Simulation summary

| Crystal | Space group | Case | Method | Remark | Result |
|---|---|---|---|---|---|
| bare TiN(100) | - | reaction TiCl4 → TiCl4* (between the inhibitors) at a full inhibitor layer of acetylacetone (enol) (bound by Hacac → C5H7O2* + ½ H2; 3.4 per nm²), less one molecule per cell,, 1.78 nm² cell, gas at 10 Pa | transition-state theory on optB88-vdW//r2SCAN+rVV10 | not checked against measurements; from a constrained structure, not a true saddle; the adsorbed precursor is ionized, so this holds only at about one per cell; the product can fall back, so it assumes a further step that takes 1 s; the top may be a constrained point on the way into the layer; with estimated vibrations | log10 of the net rate per site in s⁻¹, ignoring competing reactions (150 °C) 4.3; log10 of the net rate per site in s⁻¹, ignoring competing reactions (250 °C) 3.4; log10 of the net rate per site in s⁻¹, ignoring competing reactions (350 °C) 0.8 |
| N2O* dissociation to N2* + O* at the (0001) surface of cobalt | - | - | harmonic transition-state theory on optB88-vdW//rev-vdW-DF2 | the same calculation in rev-vdW-DF2 missed its lab check on barriers | log10 of the forward rate constant in s⁻¹ (200 °C) 12.1; log10 of the forward rate constant in s⁻¹ (300 °C) 12.2; log10 of the forward rate constant in s⁻¹ (400 °C) 12.2; log10 of the backward rate constant in s⁻¹ (300 °C, per site at unit coverages) -13.9; log10 of the reaction probability per collision from the gas (300 °C) 0.0 |
| low-density non-crystalline InGaZnO4 (mass density 5.24 g/cm³) | - | O atom (bonded to 1 In and 2 Ga; 3.21 Å from the defect) at interstitial H (charge -1; as H on metal; nearest metals Zn at 1.7 Å, Zn at 1.8 Å, Zn at 2.9 Å, In at 3.0 Å and Ga at 3.6 Å) | LAK on r2SCAN geometries | such values missed their lab check; a learned potential made the glass; usually not the lowest form at this charge; includes a lasting rearrangement of the glass | quadrupole coupling C_Q of ¹⁷O 5.81 MHz |
| amorphous Si:H at 10 at.% H concentration (cell composition H12Si108) | - | one CO2 molecule | transition-state theory on r2SCAN on r2SCAN+rVV10 geometries | not checked against measurements; a learned potential made the glass; for the intact gas, which may also react with the glass; may be too low, as a cell with no path isn't counted; uncertain by an order of magnitude or more; a real film may be far more permeable | log10 of the permeability in mol/(m s Pa) (dilute gas, 25 °C, median from one cell) -46.8; log10 of the permeability in mol/(m s Pa) (dilute gas, 200 °C, median from one cell) -35.4; log10 of the permeability in mol/(m s Pa) (dilute gas, 400 °C, median from one cell) -29.5 |
| 4H-SiC | P63mc, hexagonal | strontium replacing silicon (Sr(Si)), 4H polytype, quasi-cubic (k) Si site, charge -2, no free-carrier scattering, 1e20 defects/cm³ | HSE06 (partly with r2SCAN force constants) + T-matrix and Boltzmann transport | the same calculation in r2SCAN missed its lab check on dopants that give free carriers; the defect's scattering is probably a little low; from a small supercell, whose images affect the defect strongly | mean phonon-defect scattering rate from the force-constant change alone (2 THz) 0.94 ns⁻¹; mean phonon-defect scattering rate from the force-constant change alone (3 THz) 7.6 ns⁻¹; mean phonon-defect scattering rate from the force-constant change alone (4 THz) 110 ns⁻¹; mean phonon-defect scattering rate from the force-constant change alone (6 THz) 140 ns⁻¹; mean phonon-defect scattering rate from the force-constant change alone (8 THz) 130 ns⁻¹; mean phonon-defect scattering rate from the force-constant change alone (12 THz) 83 ns⁻¹ |
| the product complex of the gas-phase ligand exchange Ru(Me-amd)2(CO)2 + Al(CH3)3 → Ru(Me-amd)(CH3)(CO)2 + Al(Me-amd)(CH3)2 | - | singlet; Me-amd: N,N'-dimethylacetamidinate | r2SCAN-D4//ωB97X-D3(BJ) | not checked against measurements | enthalpy at 298 K relative to the separated reactants -179.8 kJ/mol |
| Al adatom on Al/Y-terminated D019 Al3Y(10-10) | - | ideal cut, lowest-energy termination | r2SCAN + transition-state theory with r2SCAN vibrations | this method missed its lab check on pure metals' adatoms | log10 of the defect's own diffusion coefficient in cm²/s at 300 °C (along [001]) -14.4; log10 of the surface mass-transport diffusivity δD in cm³/s at 100 °C (along [001], stoichiometric crystal) -30.9; log10 of the surface mass-transport diffusivity δD in cm³/s at 300 °C (along [001], stoichiometric crystal) -23.5; log10 of the surface mass-transport diffusivity δD in cm³/s at 400 °C (along [001], stoichiometric crystal) -21.5 |
| atomic O adsorbed on hydroxylated α-Al2O3(0001), with 15.3 bridging OH per nm² | - | coverage 0.73 per nm² | RPBE-D3//r2SCAN+rVV10 | not checked against measurements | adsorption energy (negative if bound) -1.23 eV; adsorption energy (against half a free O2 molecule) 1.67 eV |
| bixbyite In2O3 | Ia-3 | Ni on In's site, charge 0, spin 1/2, on the In site with 6 O at a mean 2.18 Å, about Ci symmetry, nucleus: O with 1 Ni at 1.96 Å and 3 In at 2.19 to 2.25 Å, 1.96 Å from the atom with the most spin, mean of 2 alike | r2SCAN on HSE06 geometries | - | quadrupole coupling eQVzz/h of ¹⁷O -4.53 MHz; net spin on the atom (in its Voronoi cell) -0.029 electrons |
| polar orthorhombic (Pca21) HfO2 with Te on 3.12% of the cation sites | - | stress-free, one quasi-random Hf31TeO64 cell, uniform polarization reversal with oxygen crossing the cation planes, through Pbcm | r2SCAN+rVV10 | - | volume per cation site (at the transition state) 32.55 Å³; computed band gap (at the transition state) 3.91 eV |
| bare GaAs(110) | - | C atom (bonded to H and 2 C) of intact adsorbed acetylacetone (enol), coverage 0.74 per nm² | r2SCAN ΔSCF on r2SCAN+rVV10 geometries | not checked against measurements; less sure, as electrons probably drifted into a level that the hole pulls down | core-level C 1s binding-energy shift (relative to C bonded to H and 2 C in gaseous Hacac) -0.09 eV; final-state (screening) part of the C 1s shift (relative to C bonded to H and 2 C in gaseous Hacac) -1.60 eV |
| gaseous 2,2,6,6-tetramethyl-3,5-heptanedione (enol) (Hthd) | - | C atom (bonded to 3 H and C; C-C 1.54 Å; the higher in binding energy of 2 such; one of 2 alike), isolated molecule | r2SCAN ΔSCF on r2SCAN+rVV10 geometries | - | core-level C 1s binding energy (from the vacuum level, calibrated to one measured line) 290.43 eV; core-level C 1s binding-energy shift (relative to C bonded to 4 H in gaseous CH4) -0.41 eV; initial-state part of the C 1s shift (relative to C bonded to 4 H in gaseous CH4) 0.50 eV; final-state (screening) part of the C 1s shift (relative to C bonded to 4 H in gaseous CH4) -0.91 eV |